DFT results

r²SCAN+rVV10 gives Ba₂P₂S₆ (space group P2₁/c, monoclinic) (calculated at 600 K) a lattice thermal conductivity of 0.77 W/m-K, a k_L (no isotope scattering) of 0.77 W/m-K, a phonon thermal conductivity κ_ph in grains of size 100 nm of 0.63 W/m-K, a lattice component of thermal diffusivity of 0.50 mm²/s, an isochoric volumetric heat capacity of 1.56 MJ/(m³ K) and a heat-capacity-weighted phonon–phonon linewidth in per cent of frequency of 5.1.
r²SCAN+U gives MgNi₂AsO₆ (space group P1, triclinic) (calculated at 600 K) a κ_lat (a axis) of 7.2 W/m-K, a κ_L,b of 7.2 W/m-K and a lattice thermal conductivity κ_l in the c direction of 6.7 W/m-K.
r2SCAN predicts that B (space group Pnnm, orthorhombic) (calculated at 300 K) has a κ_lat (a axis) of 57 W/m-K, a κ_L,b of 36 W/m-K and a lattice thermal conductivity κ_l in the c direction of 26 W/m-K. In the lab, B (phase not stated) shows a thermal conductivity of 27 W/(m K) (near room temperature). In the lab, B (β, R-3m) shows a thermal conductivity of 0.27 W/(cm K), or 27 W/(m K) (single crystal, 290 K, averaged over crystal directions).
r2SCAN gives Dy₃CuSnSe₇ (space group P6₃, hexagonal) (calculated at 600 K) a κ_lat (a axis) of 0.40 W/m-K, a κ_L,b of 0.40 W/m-K and a lattice thermal conductivity κ_l in the c direction of 0.45 W/m-K.
r²SCAN+rVV10 predicts that VSe₄ (space group C2/c, monoclinic) (calculated at 300 K) has a κ_lat (a axis) of 6.0 W/m-K, a κ_L,b of 0.74 W/m-K and a lattice thermal conductivity κ_l in the c direction of 1.1 W/m-K.
r²SCAN+rVV10 predicts that GdOBr (space group P4/nmm) (at 300 K) has a κ_lat (a axis) of 9.6 W/m-K, a κ_L,b of 9.6 W/m-K and a lattice thermal conductivity κ_l in the c direction of 1.2 W/m-K.
r²SCAN+rVV10 gives Ca3AsP (space group P21/c) (at 300 K) a lattice thermal conductivity of 2.3 W/m-K, a k_L (no isotope scattering) of 2.3 W/m-K, a phonon thermal conductivity κ_ph in grains of size 100 nm of 1.8 W/m-K, a lattice component of thermal diffusivity of 1.6 mm²/s, an isochoric volumetric heat capacity of 1.47 MJ/(m³ K) and a heat-capacity-weighted phonon–phonon linewidth in per cent of frequency of 1.6.
r2SCAN predicts that thorite (ThSiO₄) (calculated at 600 K) has a lattice thermal conductivity of 7.3 W/m-K, a k_L (no isotope scattering) of 7.4 W/m-K, a phonon thermal conductivity κ_ph in grains of size 100 nm of 5.1 W/m-K, a lattice component of thermal diffusivity of 2.7 mm²/s, an isochoric volumetric heat capacity of 2.74 MJ/(m³ K) and a heat-capacity-weighted phonon–phonon linewidth in per cent of frequency of 2.0.